First-principles data

aqueous [WOF5]²⁻ (octahedral, doublet) was studied in ωB97M-V/SMD//B3LYP-D4 with no outer waters, where its minimum tungsten–fluorine Wiberg bond index equals 0.44, its largest Wiberg index of any bond between tungsten and fluorine equals 0.53 and its Wiberg bond order between W and the oxo ligand equals 1.70.